Task: estimate the hybrid DFT (HSE06) result for La_Ti in the TiN(001)/m-ZrO2(010)/TiN(001) stack with 5.5 excess O per nm² (in the electrode's outer plane at interface 1, at a site bonded to 5 N + 1 O, 9.2×10¹³ per cm²) (remark: one site in one model; only its sign was checked against measurements).
Answer: shift of the electron barrier (positive if the effective work function rises) 0.04 eV

Q: What does DFT (r2SCAN) give for N on O's site in a stack of monoclinic HfO2(010) between TiN(001) electrodes with 3.7 more O per nm² (2.1 Å from the electrode's outer plane at interface 1, at a site bonded to 2 Hf + 1 Ti, 9.4×10¹³ per cm²) (remark: one site in one model; only its sign was checked against measurements)?
A: The shift of the electron barrier (positive if the effective work function rises) is 0.09 eV.

Task: estimate the DFT (r2SCAN) result for an N vacancy in a stack of orthorhombic Hf0.5Zr0.5O2 between TiN(111) electrodes (3.5 Å inside the electrode from interface 1, at a site bonded to 6 Ti, 6.3×10¹³ per cm²) (remark: one site in one model; the oxide holds a little charge at the Fermi level; only its sign was checked against measurements).
Answer: shift of the electron barrier (positive if the effective work function rises) 0.02 eV

Task: estimate the hybrid DFT (HSE06) result for C_O in the TaN(001)–m-HfO2(001)–TaN(001) capacitor stack (2.2 Å from the electrode's outer plane at interface 1, at a site bonded to 2 Hf + 1 Ta, 7.5×10¹³ per cm²) (remark: one site in one model; only its sign was checked against measurements).
Answer: shift of the electron barrier (positive if the effective work function rises) 0.37 eV